Computed values

Compound; Case; Method; Remark; Result
amorphous InGaZnO_x (In/Ga/Zn molar ratio 3/2/1); "O atom (neighbours Ga at 1.83 Å (which has 4 O), Zn at 2.06 Å (4 O), In at 2.14 Å (5 O), Zn at 2.16 Å (5 O); 2.58 Å from the defect) at an O vacancy (charge +2; the missing O was bonded to 2 In and 1 Ga; nearest metals In at 2.2 Å, Ga at 2.3 Å, In at 2.6 Å, In at 3.0 Å and Ga at 3.4 Å)"; LAK with a full core hole on r2SCAN geometries; "such values missed their lab check; a learned potential made the glass"; "defect-induced shift of the same atom's O K-edge onset -0.48 eV; shift of the intensity-weighted mean energy of the O K-edge absorption vs. the same atom with the defect absent -0.28 eV"
amorphous oxide of Ga and Zn in the atomic ratio 1:5; "O atom (neighbours Ga at 1.87 Å (which has 4 O), Zn at 1.91 Å (3 O), Zn at 2.07 Å (4 O), Zn at 2.10 Å (4 O); 2.84 Å from the defect) at an O vacancy (charge +2; the missing O was bonded to 4 Zn; nearest metals Zn at 1.9 Å, Zn at 2.4 Å, Zn at 2.7 Å, Zn at 2.8 Å and Ga at 3.1 Å)"; r2SCAN with half a core hole; "such values missed their lab check; a learned potential made the glass; includes a lasting rearrangement of the glass"; "defect-induced shift of the same atom's O K-edge onset -0.42 eV; shift of the intensity-weighted mean energy of the O K-edge absorption vs. the same atom with the defect absent 0.25 eV"
amorphous In-Ga-Zn oxide (In:Ga:Zn = 2:3:1); "O atom (of a hydroxyl; neighbours Ga at 1.89 Å (which has 4 O), Ga at 2.11 Å (5 O); H at 0.971 Å; 0.97 Å from the defect) at interstitial H (charge +1; as a hydroxyl; nearest metals Ga at 2.4 Å, Ga at 2.5 Å, Ga at 3.2 Å, Ga at 3.2 Å and In at 3.5 Å)"; LAK with a full core hole on r2SCAN geometries; "such values missed their lab check; a learned potential made the glass; includes a lasting rearrangement of the glass"; "defect-induced shift of the same atom's O K-edge onset 1.31 eV; shift of the intensity-weighted mean energy of the O K-edge absorption vs. the same atom with the defect absent 0.67 eV"
amorphous oxide of In and Ga in the atomic ratio 1:5; "O atom (neighbours Ga at 1.83 Å (which has 4 O), Ga at 2.01 Å (5 O), In at 2.24 Å (5 O); 3.27 Å from the defect) at an O vacancy (charge 0; the missing O was bonded to 2 In and 2 Ga; nearest metals In at 2.0 Å, In at 2.0 Å, Ga at 2.1 Å, Ga at 2.5 Å and Ga at 3.1 Å)"; LAK with a full core hole on r2SCAN geometries; "such values missed their lab check; a learned potential made the glass"; "defect-induced shift of the same atom's O K-edge onset -0.48 eV; shift of the intensity-weighted mean energy of the O K-edge absorption vs. the same atom with the defect absent 0.13 eV"
amorphous InGaZnO_x (In/Ga/Zn molar ratio 4/2/3); "O atom (neighbours Zn at 1.92 Å (which has 3 O), Ga at 2.10 Å (5 O), In at 2.10 Å (5 O), In at 2.58 Å (6 O); 3.3 Å from the defect) at an O vacancy (charge 0; the missing O was bonded to 1 In, 1 Ga and 1 Zn; nearest metals Ga at 1.5 Å, In at 1.7 Å, Zn at 2.3 Å, In at 3.2 Å and Zn at 3.4 Å)"; LAK with a full core hole on r2SCAN geometries; "such values missed their lab check; a learned potential made the glass"; "defect-induced shift of the same atom's O K-edge onset 0.03 eV; shift of the intensity-weighted mean energy of the O K-edge absorption vs. the same atom with the defect absent -0.34 eV"
amorphous oxide of Ga and Zn in the atomic ratio 1:1; "O atom (neighbours Ga at 1.82 Å (which has 3 O), Ga at 1.89 Å (4 O), Zn at 1.93 Å (3 O); 2.92 Å from the defect) at an O vacancy (charge +2; the missing O was bonded to 2 Ga and 2 Zn; nearest metals Ga at 2.5 Å, Zn at 2.6 Å, Zn at 3.0 Å, Ga at 3.1 Å and Zn at 3.1 Å)"; r2SCAN with half a core hole; "such values missed their lab check; a learned potential made the glass"; "defect-induced shift of the same atom's O K-edge onset -0.14 eV; shift of the intensity-weighted mean energy of the O K-edge absorption vs. the same atom with the defect absent -0.08 eV"
amorphous oxide of In and Ga in the atomic ratio 1:1; "O atom (of a hydroxyl; neighbours Ga at 1.87 Å (which has 4 O), In at 2.16 Å (5 O); H at 0.996 Å; 1.0 Å from the defect) at interstitial H (charge +1; as a hydroxyl; nearest metals Ga at 2.3 Å, Ga at 2.5 Å, In at 2.7 Å, In at 2.8 Å and Ga at 3.3 Å)"; r2SCAN with a full core hole; "such values missed their lab check; a learned potential made the glass; includes a lasting rearrangement of the glass"; "defect-induced shift of the same atom's O K-edge onset 1.58 eV; shift of the intensity-weighted mean energy of the O K-edge absorption vs. the same atom with the defect absent 1.19 eV"
amorphous oxide of In and Zn in the atomic ratio 1:1; "O atom (of a hydroxyl; neighbours In at 2.07 Å (which has 5 O), In at 2.30 Å (6 O), In at 2.47 Å (6 O); H at 1.010 Å; 1.01 Å from the defect) at interstitial H (charge +1; as a hydroxyl; nearest metals In at 2.6 Å, Zn at 2.6 Å, In at 2.6 Å, In at 2.7 Å and In at 3.2 Å)"; LAK with a full core hole on r2SCAN geometries; "such values missed their lab check; a learned potential made the glass"; "defect-induced shift of the same atom's O K-edge onset 2.15 eV; shift of the intensity-weighted mean energy of the O K-edge absorption vs. the same atom with the defect absent 1.37 eV"
amorphous Ga-Zn oxide (Ga:Zn = 5:1); "O atom (neighbours Ga at 1.91 Å (which has 4 O), Zn at 2.03 Å (4 O), Ga at 2.13 Å (5 O), Ga at 2.21 Å (5 O); 3.1 Å from the defect) at an O vacancy (charge +2; the missing O was bonded to 2 Ga and 1 Zn; nearest metals Zn at 2.2 Å, Ga at 2.4 Å, Ga at 2.9 Å, Zn at 3.3 Å and Ga at 3.3 Å)"; r2SCAN with a full core hole; "such values missed their lab check; a learned potential made the glass; includes a lasting rearrangement of the glass"; "defect-induced shift of the same atom's O K-edge onset -0.06 eV; shift of the intensity-weighted mean energy of the O K-edge absorption vs. the same atom with the defect absent -0.24 eV"
amorphous oxide of In and Ga in the atomic ratio 2:1; "O atom (neighbours In at 2.12 Å (which has 6 O), In at 2.15 Å (3 O), In at 2.19 Å (6 O); 3.67 Å from the defect) at an O vacancy (charge 0; the missing O was bonded to 4 In; nearest metals In at 1.8 Å, In at 2.1 Å, In at 2.3 Å, In at 2.7 Å and Ga at 3.7 Å)"; LAK with a full core hole on r2SCAN geometries; "such values missed their lab check; a learned potential made the glass"; "defect-induced shift of the same atom's O K-edge onset 0.06 eV; shift of the intensity-weighted mean energy of the O K-edge absorption vs. the same atom with the defect absent -0.07 eV"
amorphous oxide of Ga and Zn in the atomic ratio 1:2; "O atom (of a hydroxyl; neighbours Zn at 1.97 Å (which has 4 O), Zn at 2.01 Å (5 O), Zn at 2.05 Å (4 O); H at 0.980 Å; 0.98 Å from the defect) at interstitial H (charge +1; as a hydroxyl; nearest metals Zn at 2.3 Å, Zn at 2.4 Å, Ga at 2.5 Å, Zn at 2.5 Å and Zn at 2.6 Å)"; r2SCAN with a full core hole; "such values missed their lab check; a learned potential made the glass"; "defect-induced shift of the same atom's O K-edge onset 2.51 eV; shift of the intensity-weighted mean energy of the O K-edge absorption vs. the same atom with the defect absent 1.00 eV"
amorphous oxide of In and Ga in the atomic ratio 1:2; "O atom (neighbours Ga at 1.80 Å (which has 4 O), Ga at 1.88 Å (4 O), In at 2.13 Å (5 O); 1.42 Å from the defect) at an O vacancy (charge +2; the missing O was bonded to 1 In and 2 Ga; nearest metals Ga at 1.7 Å, Ga at 1.9 Å, In at 2.2 Å, In at 3.2 Å and Ga at 3.5 Å)"; LAK with a full core hole on r2SCAN geometries; "such values missed their lab check; a learned potential made the glass"; "defect-induced shift of the same atom's O K-edge onset 0.35 eV; shift of the intensity-weighted mean energy of the O K-edge absorption vs. the same atom with the defect absent -0.24 eV"
amorphous In-Ga-Zn oxide (In:Ga:Zn = 2:1:3); O atom (of those within 4 Å) whose 1s level changes most at an O vacancy (charge 0); r2SCAN with half a core hole; "such values missed their lab check; a learned potential made the glass; some sites may ionize in a larger cell; some sites include a lasting rearrangement of the glass"; "avg. O K-edge XAS ΔE_onset (3 sites bonded to 2 In + 1 Ga, ref. same atom without defect) -0.26 eV; avg. O K-edge XAS ΔE_onset (4 sites bonded to 2 In + 2 Zn, ref. same atom without defect) -0.66 eV; O K-edge XANES onset-energy shift relative to the defect-free host at the same atom, averaged over the 5 sites coordinated by 1 In, 1 Ga and 2 Zn -0.33 eV; shift of the intensity-weighted mean energy of the oxygen K-edge absorption from the same atom's defect-free value, averaged across 27 sites -0.19 eV; lowest value over 27 sites of the oxygen K-edge X-ray absorption centroid shift, referenced to the same atom without the defect -0.55 eV; ΔE_centroid (O K-edge XAS, same atom with defect minus without, max over 27 sites) 0.07 eV"
amorphous oxide of In and Zn in the atomic ratio 1:2; "O atom (of a hydroxyl; neighbours Zn at 1.95 Å (which has 4 O), Zn at 1.97 Å (4 O), Zn at 2.03 Å (4 O); H at 1.028 Å; 1.03 Å from the defect) at interstitial H (charge +1; as a hydroxyl; nearest metals Zn at 2.3 Å, Zn at 2.4 Å, Zn at 2.6 Å, Zn at 2.6 Å and Zn at 2.6 Å)"; LAK with a full core hole on r2SCAN geometries; "such values missed their lab check; a learned potential made the glass"; "defect-induced shift of the same atom's O K-edge onset 2.22 eV; shift of the intensity-weighted mean energy of the O K-edge absorption vs. the same atom with the defect absent 1.29 eV"
amorphous InGaZnO_x (In/Ga/Zn molar ratio 1/2/1); "O atom (neighbours Ga at 1.85 Å (which has 4 O), Ga at 1.87 Å (4 O), Zn at 1.94 Å (3 O); 2.62 Å from the defect) at an O vacancy (charge 0; the missing O was bonded to 2 In, 1 Ga and 1 Zn; nearest metals Zn at 1.7 Å, In at 2.1 Å, In at 2.1 Å, Ga at 2.5 Å and In at 3.3 Å)"; r2SCAN with half a core hole; "such values missed their lab check; a learned potential made the glass"; "defect-induced shift of the same atom's O K-edge onset 0.19 eV; shift of the intensity-weighted mean energy of the O K-edge absorption vs. the same atom with the defect absent -0.25 eV"
low-density non-crystalline InGaZnO4 (mass density 4.75 g/cm³); "O atom (of a hydroxyl; neighbours In at 2.24 Å (which has 6 O), In at 2.25 Å (6 O), In at 2.25 Å (5 O); H at 0.977 Å; 0.98 Å from the defect) at interstitial H (charge +1; as a hydroxyl; nearest metals In at 2.8 Å, In at 2.8 Å, Ga at 2.8 Å, In at 2.9 Å and Ga at 2.9 Å)"; LAK with a full core hole on r2SCAN geometries; "such values missed their lab check; a learned potential made the glass"; "defect-induced shift of the same atom's O K-edge onset 2.52 eV; shift of the intensity-weighted mean energy of the O K-edge absorption vs. the same atom with the defect absent 1.01 eV"